Computed values

## low-density amorphous InGaZnO₄ (5.53 g/cm³), In atom (with a share of the trapped electrons; neighbours O at 2.10, 2.20, 2.20 and 2.41 Å; nearest metal Zn at 2.58 Å; 4.55 Å from the defect) at interstitial H (charge -1; as a hydroxyl; nearest metals Zn at 2.4 Å, Zn at 2.5 Å, Zn at 2.7 Å, In at 3.2 Å and Ga at 3.3 Å)
HSE06 ΔSCF on r²SCAN geometries results
remark: not checked against measurements; a learned potential made the glass; it may ionize in a larger cell; metals trap two of the electrons, and in HSE06 such forms are almost never as stable as charge +1; includes a lasting rearrangement of the glass; without the cell's charged background, about 0.2 eV higher per unit of positive charge
core-level In 3d binding-energy shift (relative to its element's mean in the defect-free film): -0.73 eV